Calculated properties

- SiCH3 adsorbed on the Pt(111) surface: rev-vdW-DF2 d_min(Si–Pt), adsorbate Si to surface Pt 2.30 Å, intramolecular C–H bond length of the adsorbed species 1.10 Å, intramolecular C–Si bond length of the adsorbed species 1.86 Å
- near-interface Ge dangling bond with three Ge back-bonds at Al2O3/Ge(001), 0.7 Å into the Ge from interface 1, the upper (001) face of Ge against Al2O3, total charge 0, reaction: Ge-H + H2O → Ge-OH + H2: RPBE (remark: one path at one site in one model; an end point may not be fully relaxed; the path dips below its start; not checked against measurements) reaction energy 0.16 eV
- wet-chemical oxidation of the Si-H bond in a SiH(SiH3)2-H cluster representing silicon by aqueous HO2⁻, etchant conc. 1 M, multistep oxidation, 0 extra explicit H2O: PBE0-D3(BJ)/SMD//B3LYP-D4 (remark: this method missed its lab check; with so few waters the separated reactants lie too high, so the etchant seems too reactive) G(reactant complex) − G(separated reactants) at 25 °C 24.4 kJ/mol, ΔG_IM relative to the sum of the isolated reactants (adduct intermediate, T = 25 °C) -7.7 kJ/mol, TS2 free energy at 25 °C referenced to infinitely separated reactants (H-O bond making, Si-H and O-O bond breaking) 34.2 kJ/mol, product-complex free energy at 25 °C, referenced to the free reactants -424.3 kJ/mol
- reaction Mo(Cp)* → Mo* + (Cp)* on Si-terminated Mo5Si3(110): RPBE//rev-vdW-DF2 (remark: this method puts whole depositions too far uphill) energy of reaction with all species adsorbed separately 2.71 eV
- A-lanthanum oxide, complex formed by substitutional Si on the La site and H in an interstitial position, charge +1, spin 1/2, about C1 symmetry, nucleus: La with 7 O at 2.40 to 2.85 Å, 3.84 Å from the atom with the most spin: HSE06 (remark: hardly checked against measurements for such a metal; this charge is never the stable one; probably depends on the cell's size; the orbital term is left out, and may be large; the isotropic part lacks core polarization) smallest-magnitude principal value of the HFC tensor A(¹³⁹La) 26.6 MHz, intermediate-magnitude principal value of the HFC tensor A(¹³⁹La) 28.3 MHz, largest-magnitude principal value of the HFC tensor A(¹³⁹La) 60.3 MHz
- the reaction [CH3][N]1[SiH]2[N]([CH3])[C]12[CH3]* → cyclo[C(CH3)(NCH3)N(CH3)SiH]* on Ni(111): RPBE//rev-vdW-DF2 (remark: not checked against measurements) energy of reaction with all species adsorbed separately 1.78 eV
- polar orthorhombic (Pca21) ZrO2 with N on 1.56% of the anion sites and F on 1.56% of the anion sites, homogeneous switching via polar/spacer layer exchange, stress-free Zr32O62NF cell: r²SCAN (remark: the same calculation in r2SCAN+rVV10 missed its lab check; real films switch at far lower fields) intrinsic coercive field from max. dE/dP along the path, forward switching 11.1 MV/cm, intrinsic E_c from the steepest slope of the path (backward) 7.7 MV/cm
- monoclinic gallium oxide, complex formed by substitutional C on the O site and substitutional Ca on the Ga site, charge 0, spin 1/2, on the O site with 3 Ga at a mean 1.91 Å and the Ga site with 6 O at a mean 2.00 Å, about C1 symmetry, nucleus: O with 3 Ga at 1.84 to 1.91 Å, 2.93 Å from the atom with the most spin: DD-PBE0 on HSE06 geometries isotropic hyperfine parameter a for ¹⁷O -20.4 MHz, anisotropic part b of the ¹⁷O hyperfine interaction (A∥ = a_iso + 2b) -4.34 MHz, C_Q(¹⁷O) 6.58 MHz, spin density integrated over the atom's Voronoi cell 0.026 electrons
- amorphous SiBCN with 8% H (modelled as Si28B24N54C8H10), reaction B-N + HBr → B-Br + H-N of one molecule with one B-N bond, at one 1.47 Å bond picked for a low product, with the attacked B bonded to 3 N, and the leaving N to 3 B at angles of 96° and 118° to the bond: transition-state theory on r²SCAN+rVV10 (remark: not checked against measurements; the glass is a bond-switching model; this glass's gap and easiest reactions may be those of defects; may be several orders of magnitude too high; the attacked bond doesn't fully break; no tunnelling or back reaction) log10 of the rate constant in s⁻¹ from the pre-reaction complex at 25 °C -14.1, log10 of the number of reactions per bond per second at 25 °C when equilibrated with the gas at 1 bar -15.4
- reaction NbH3Cp2(g) + 2 SiHCl3(g) + 3/2 H2(g) → NbSi2(s) + 2 CpH(g) + 6 HCl(g): ωB97M(2) with measured sublimation enthalpies and rev-vdW-DF2's formation energy of the solid (remark: the same calculation in ωB97M-V missed its lab check) Δ_rH(298 K) 4.00 eV
- amorphous In-Ga mixed oxide with a molar In-to-Ga ratio of 1:5, In atom (bonded to 5 O; 2.90 Å from the defect) at interstitial H (charge -1; as H on metal; nearest metals Ga at 1.6 Å, Ga at 2.1 Å, In at 2.9 Å, Ga at 3.0 Å and Ga at 3.0 Å): HSE06 on r²SCAN geometries (remark: such values missed their lab check, which had only other elements; a learned potential made the glass; usually not the lowest form at this charge) ¹¹⁵In nuclear quadrupole coupling constant (C_Q) 361 MHz
- Zn4SeS3 (space group P-43m), substitutional Au on the Zn site, atomically ordered alloy: r²SCAN with HSE06 band edges + a polaron self-interaction correction (remark: spin-orbit coupling matters here, and is left out; less sure for a partly filled d or f shell; the host's gap may be too narrow; this method missed its lab check) (0/-) CTL above the VBM 1.20 eV, (0/-) CTL below the CBM 1.84 eV
- clean TiN(100), surface N atom (bonded to 5 Ti, and to Mg of the adsorbate; 0.1 Å above the adsorbate-free surface's top heavy atom) beside intact adsorbed MgCp2, coverage = 0.86/nm2: r²SCAN ΔSCF on r²SCAN+rVV10 geometries (remark: its lab check passed, but had no case like this; partly dissociated, with a bond stretched by over 18%) N 1s binding energy (referenced to the Fermi level, calibrated to one measured line) 397.14 eV, N 1s relative binding energy (substrate line set to zero) -0.08 eV, N 1s initial-state shift vs. the substrate line -0.06 eV, final-state (screening) contribution to the N 1s binding energy shift from the substrate line -0.02 eV
- free-standing HfO2 slab (parent phase: polar orthorhombic Pca21, orientation: (011), cation layers: 12), polar axis along c, 3 H2O adsorbed on each surface and 1 H⁺ transferred from the positive to the negative surface per 37 Å² cell: one-shot HSE06 on r²SCAN+rVV10 orbitals and geometries (remark: not checked against measurements; the bare film is only metastable) ΔE_ads per cell for H2O on the clean film (negative for exothermic adsorption) -9.029 eV
- reaction Ni(CH2CHCH2)2* → Ni(CH2CHCH2)* + CH2CHCH2* on Ni-terminated δ-Ni2Si(100) (axes b < a < c) precovered with 22.9 Ni per nm², in-plane cell area 1.05 nm²: harmonic transition-state theory on optB88-vdW//rev-vdW-DF2 (remark: the same calculation in rev-vdW-DF2 missed its lab check on clean surfaces' barriers; no saddle, as the path falls straight to the products; may be too fast, as any rise to the separated fragments isn't counted) log10 γ at 300 °C, γ = reaction probability per gas-surface collision 0.0
- amorphous In-Zn mixed oxide with a molar In-to-Zn ratio of 1:2, Zn atom (bonded to 5 O; to 4 O without the defect; 2.47 Å from the defect) at interstitial H (charge -1; as a hydroxyl; nearest metals Zn at 2.5 Å, Zn at 2.5 Å, In at 2.7 Å, In at 2.9 Å and Zn at 3.0 Å): r²SCAN (remark: such values missed their lab check; a learned potential made the glass; it may ionize in a larger cell; metals trap two of the electrons, and in HSE06 such forms are almost never as stable as charge +1; includes a lasting rearrangement of the glass; the sign means little, as η is near 1) ⁶⁷Zn quadrupolar coupling constant C_Q 9.2 MHz, electric field gradient asymmetry parameter 0.99
- amorphous Ga-Zn mixed oxide with a molar Ga-to-Zn ratio of 5:1, O atom (of a hydroxyl; neighbours Ga at 1.99 Å (which has 5 O), Zn at 2.09 Å (5 O); H at 0.974 Å; 0.97 Å from the defect) at interstitial H (charge -1; as a hydroxyl; nearest metals Ga at 2.5 Å, Ga at 2.5 Å, Ga at 2.5 Å, Zn at 2.6 Å and Ga at 3.2 Å): LAK ΔSCF on r²SCAN geometries (remark: a learned potential made the glass; metals trap two of the electrons; without the cell's charged background, about 0.2 eV higher per unit of positive charge) O 1s binding energy relative to the average for oxygen in the defect-free film 0.72 eV
- RhAl/Al0.67Sc0.33N/RhAl stack in short circuit ((0001)-oriented wurtzite film, Rh-terminated (001) electrodes), 8 cation planes thick, ordered alloy with zigzag chains of the rarer cation, CsCl-type RhAl strained to fit the film, abrupt single-domain model, polarized from bottom to top, with one N moved from the film's outermost layer into the electrode at the bottom interface, one per 83 Å², neutral cell: r²SCAN+rVV10 (remark: not checked against measurements; the electrode is strained by up to 5.3%) distance from the vacancy to the nearest Sc atom after relaxation 1.99 Å, distance from the vacancy to the nearest Rh atom after relaxation 1.86 Å, distance from the vacancy to the nearest N atom after relaxation 2.79 Å, distance from the vacancy to the nearest Al atom after relaxation 1.80 Å, relaxed d_min(N–Rh) for the moved N 2.01 Å, relaxed d_min(N–Al) for the moved N 1.91 Å
- nitrogen on the oxygen site near the interface of a-HfO2 on a-In3GaZn2O8, within non-crystalline In3GaZn2O8, 2.6 Å from interface no. 1: TASK (remark: one site in one model; a metastable level in HSE06; the glass itself may hold the carrier; includes a wider rearrangement of the stack; its depth differs with its charge; the same calculation in HSE06 missed its lab check) Fermi level above the amorphous In3GaZn2O8 VBM at which charge states +4 and +3 have equal formation energy 1.12 eV, Fermi level above the amorphous In3GaZn2O8 VBM at which charge states +3 and +2 have equal formation energy 1.14 eV
- dissociation of adsorbed Ir(CH2CHCH2)3 into adsorbed Ir(CH2CHCH2)2(CH2CHCH) and H on O-precovered Ir(111) (5.0 O atoms per nm²), in-plane cell area 1.61 nm²: harmonic transition-state theory on rev-vdW-DF2 (remark: this method missed its lab check on clean surfaces' barriers; the barrier may be far too high, as the top wasn't joined to the reactant; the barrier may be too low, as DFT didn't follow the whole path; any barrier to entering the layer is left out; no saddle, as the path falls straight to the products; may be too fast, as any rise to the separated fragments isn't counted) log10 of the reactive sticking probability at 300 °C, assuming no blocking by the layer 0.0
- MgZnO2 (space group Pmc21), substitutional Pd on the Mg site, atomically ordered alloy: DD-RSH-CAM maximum stable charge state 3 e, lower end of the stable charge-state range -1 e
- AlN(10-10) with coadsorbed OH and H, one on each first-layer Al and N atom, respectively, Al atom (bonded to 3 Cl, and to O of the surface) of intact adsorbed AlCl3, coverage = 1.08/nm2: PBEsol ΔSCF on r²SCAN+rVV10 geometries (remark: its lab check passed, but had no case like this; the surface is metastable, as it has a lower form; a bond of the surface opens) Al 2p3/2 relative binding energy (substrate line set to zero) 0.63 eV
- bare Pd(111), reaction N2H4 → NHNH2* + H* (dissociative adsorption), 1.05 nm² cell: r²SCAN+rVV10 (remark: r2SCAN+rVV10's magnetism here may be an artefact) net charge of the reacting Pd atom from Bader analysis of the transition state 0.17 e, net charge of the reacting N atom from Bader analysis of the transition state -0.60 e, net charge of the reacting H atom from Bader analysis of the transition state 0.17 e
- interstitial Co in amorphous AlN, for q = +3, averaged over cells with only the lowest-energy site of each counted: r²SCAN (remark: a learned potential made the glass; an electronic state is unsure; charge or spin leaves the guest in some cells) Bader charge of Co 0.97 e, net spin moment 2 Bohr magnetons
- free-standing wz-AlN(0001) (bulk space group P6_3mc, thickness of 7 cation layers), 2×2 lateral cell, 3 adsorbed OH⁻ on the positive polar face and 3 H⁺ on the negative one, 1 Y on Al sites per 33 Å² in the first cation layer of the positive face: LDA on r²SCAN+rVV10 geometries (remark: not checked against measurements; includes a lasting rearrangement of the host; sensitive to the arrangement of H) doping-induced change in the vacuum level difference (positive polar surface minus negative polar surface) -0.09 eV
- trimolybdenum silicide (Mo3Si) (space group Pm-3n), interstitial He diffusion, p(He) = 1 bar, dilute-solution approximation, compound formation neglected: r²SCAN+rVV10 + harmonic transition-state theory on rescaled r²SCAN geometries and vibrations (remark: not checked against measurements) log₁₀ of the permeability Φ (atoms m⁻¹ s⁻¹) at 100 °C -64.1, log₁₀ of the permeability Φ (atoms m⁻¹ s⁻¹) at 400 °C -28.4, log₁₀ of the permeability Φ (atoms m⁻¹ s⁻¹) at 800 °C -11.8
- amorphous Ga-Zn mixed oxide with a molar Ga-to-Zn ratio of 1:1, Ga atom (bonded to 4 O; 3.48 Å from the defect) at an O vacancy (charge 0; the missing O was bonded to 2 Ga and 1 Zn; nearest metals Ga at 1.5 Å, Ga at 1.7 Å, Zn at 2.5 Å, Ga at 3.5 Å and Ga at 3.8 Å): HSE06 on r²SCAN geometries (remark: such values missed their lab check; a learned potential made the glass) gallium-71 quadrupolar coupling C_Q 11.8 MHz
- copper (Cu) (space group Fm-3m), W randomly substituted for Cu, N_defects/N_sites = 12.0/100, static ions, directional average: LDA + Kubo-Greenwood on PBEsol geometries ρ_res 135 μΩ cm, ρ_res/c (c = defect concentration) 11 μΩ cm per % of sites
- TS3 structure for aqueous F⁻ cleavage of the Si-Ge bond of the SiGe cluster model Si(OH)F2-GeH3, 3 further explicit waters, etchant at 1 mol/L, associative path; at this point: H transfer: B3LYP-D4/C-PCM distance between the central Si and the leaving Ge 4.186 Å, magnitude of the imaginary wavenumber 471 cm-1
- grain boundary diffusion of Ar along the Σ5 (210)[001] symmetric tilt grain boundary in fcc Rh: RPBE (remark: the same calculation in r2SCAN missed its lab check; may depend on the cell's width) migration energy of the Ar interstitial or interstitialcy along [1-20] 1.26 eV
- Si–O bond-breaking reaction of the HF2⁻ anion with the hafnium silicate cluster Si(OH)3-OHf(OH)3 in water, associative pathway, 3 additional explicit waters, etchant concentration 1 mol/L: ωB97M-V/C-PCM//B3LYP-D4 (remark: this method missed its lab check; includes the metal's uptake of water; the metal may hold too few waters; forms with a further bridge, which can be much lower, were left out) G(reactant complex) − G(separated reactants) at 25 °C -83.9 kJ/mol
- P42/nmc ZrO2 with 12.5% of the cations replaced by Al, compensating V_O on 3.12% of O sites, and a clustered arrangement of the dopants on neighbouring sites, variable-cell relaxation to zero stress, Zr28Al4O62 supercell: r²SCAN+rVV10 ⟨Z*⟩ of Al 3.17 e, ⟨Z*⟩ of Zr 5.29 e, ⟨Z*⟩ of O -2.59 e